Simulation summary

formula & symmetry & case & functional & result \\
\hline
Cs3Mg2Cl7 & I4/mmm & - & r2SCAN+rVV10 & static k value 6.4 \\
triclinic Zn$_7$CoTa$_{16}$N$_{32}$ & P1 & - & r²SCAN & net magnetic moment μ 0.00 μB per atom \\
orthorhombic Ba$_5$Sb$_2$O$_2$ & Ima2 & - & r²SCAN & ρ$_{calc}$ 5.04 g/cm3; decomposition energy (negative if stable) 27 meV/atom; cohesive energy (E$_{coh}$) 4.31 eV atom⁻¹ \\
Y5Ge3 & P63/mcm & (11-22) surface & r2SCAN+rVV10 & WF 3.33 eV \\